Computed values

Compound & Symmetry & Case & Method & Result \\
\hline
breyite (CaSiO3) & P-1 & F on O's site, site 2i at 0.45 0.69 0.86, in the growth that favours it most & r²SCAN with HSE06 band edges & E$_f$(q = +1, E$_F$ = E$_{VBM}$) -1.98 eV; E$_f$(q = 0, E$_F$ = E$_{VBM}$) 3.32 eV; E$_f$(q = -1, E$_F$ = E$_{VBM}$) 6.79 eV \\
tetragonal PrZn$_{11}$ & I4$_1$/amd, #141 & neutral praseodymium monovacancy (VPr), Pr-rich & r2SCAN meta-GGA & E$_f$ (unrelaxed) 3.52 eV \\